First-principles data

Q: What does binary-encounter-Bethe (BEB) theory on G0W0 levels//ωB97X-D3(BJ) give for gaseous InMe2(nBu) (name: butyldimethylindium) (remark: not checked against measurements)?
A: The total electron-impact ionization cross section at 70 eV is 23.5 Å², the total electron-impact ionization cross section at 100 eV is 22.7 Å², the total electron-impact ionization cross section at 200 eV is 18.0 Å², the total electron-impact ionization cross section at 500 eV is 10.6 Å² and the total electron-impact ionization cross section at 1000 eV is 6.45 Å².

Q: What does binary-encounter-Bethe (BEB) theory on G0W0 levels//ωB97X-D3(BJ) give for gaseous MoFCl (name: chlorofluoromolybdenum) (remark: not checked against measurements)?
A: The total electron-impact ionization cross section at 70 eV is 10.1 Å², the total electron-impact ionization cross section at 100 eV is 9.93 Å², the total electron-impact ionization cross section at 200 eV is 8.06 Å², the total electron-impact ionization cross section at 500 eV is 4.85 Å² and the total electron-impact ionization cross section at 1000 eV is 2.97 Å².

Q: What does binary-encounter-Bethe (BEB) theory on G0W0 levels//ωB97X-D3(BJ) give for gaseous IrClBr2 (name: dibromochloroiridium) (remark: not checked against measurements)?
A: The total electron-impact ionization cross section at 70 eV is 18.1 Å², the total electron-impact ionization cross section at 100 eV is 17.2 Å², the total electron-impact ionization cross section at 200 eV is 13.2 Å², the total electron-impact ionization cross section at 500 eV is 7.60 Å² and the total electron-impact ionization cross section at 1000 eV is 4.56 Å².

Task: estimate the binary-encounter-Bethe (BEB) theory on G0W0 levels//ωB97X-D3(BJ) result for gaseous SeMe2 (name: dimethylselenium) (remark: not checked against measurements).
Answer: total electron-impact ionization cross section at 70 eV 11.2 Å², total electron-impact ionization cross section at 100 eV 10.5 Å², total electron-impact ionization cross section at 200 eV 7.98 Å², total electron-impact ionization cross section at 500 eV 4.51 Å² and total electron-impact ionization cross section at 1000 eV 2.69 Å²